[B3LYP-D4/C-PCM] intermediate that forms as HF cleaves the Si–Ge bond of an aqueous SiH3-GeH3 cluster representing SiGe, 3 further explicit waters, etchant at 1 mol/L, associative path; at this point: adduct: Si–Ge distance to the leaving group = 2.530 angstrom, internuclear separation R(Si–F) of the new bond = 1.856 angstrom, angle between the newly bound group and the leaving group at the reaction center = 177 degrees